Al_1 on Mg(0001); r²SCAN+rVV10; nearest Mg neighbor distance at the minimum-energy binding site 2.90 Å; perpendicular height over the clean surface's highest atom, in the most favorable site 2.13 Å; size of the adatom's Hirshfeld spin moment at its lowest-energy binding site 0.00 Bohr magnetons